Task: estimate the r²SCAN result for the (001) face of CuMg15S16 (space group I4/mmm, #139).
Answer: surface formation energy 0.48 J/m2

Q: What does r2SCAN+rVV10 give for the (21-30) face of hexagonal yttrium indium oxide (space group P6_3cm, #185)?
A: The surface formation energy is 1.36 J/m2.

Task: estimate the r2SCAN+rVV10 result for the (20-1) face of ZnInGeAs3 (space group Cm, #8).
Answer: surface formation energy 0.81 J/m2

Q: What does r2SCAN+rVV10 give for the (10-12) face of Th5Tc3 (space group P6_3/mcm, #193)?
A: The surface formation energy is 1.35 J/m2.

Task: estimate the r²SCAN result for the (101) face of Ca2Au3As (space group Fmmm, #69).
Answer: surface formation energy 0.78 J/m2

Task: estimate the r²SCAN result for the (211) face of Ti2CrRh (space group P4/mmm, #123).
Answer: surface formation energy 2.49 J/m2

Q: What does r²SCAN give for the (10-12) face of CeNiGe (space group P6_3/mmc, #194)?
A: The surface formation energy is 1.18 J/m2.

Task: estimate the r2SCAN+rVV10 result for the (101) face of stannite Cu2ZnSiTe4 (space group I-42m, #121).
Answer: surface formation energy 0.56 J/m2

Task: estimate the r²SCAN result for the (001) face of Ta3Nb2Ru (space group Imma, #74).
Answer: surface formation energy 2.61 J/m2

Task: estimate the r2SCAN+rVV10 result for the (530) face of BaAg3Zn2 (space group Cmcm, #63).
Answer: surface formation energy 0.95 J/m2

Q: What does r²SCAN give for the (011) face of Pd6Ag5Ga (space group Immm, #71)?
A: The surface formation energy is 1.32 J/m2.

Task: estimate the RPBE result for the (001) face of Pd16B3 (space group C2/c, #15).
Answer: surface formation energy 1.21 J/m2

Task: estimate the r²SCAN result for the (11-1) surface of Mg5Ti13O30 (space group Pm).
Answer: surface formation energy 1.17 J/m2

Q: What does r2SCAN+rVV10 give for the (10-1) surface of LaIn7Se20 (space group Cm) (remark: perhaps lowered by a distortion)?
A: The surface formation energy is 0.22 J/m2.

Task: estimate the r²SCAN result for the (0001) face of hexagonal close-packed lanthanum.
Answer: surface formation energy 0.67 J/m2

Task: estimate the r2SCAN+rVV10 result for the (111) face of Ag2PbHgTe3S (space group Cm, #8).
Answer: surface formation energy 0.34 J/m2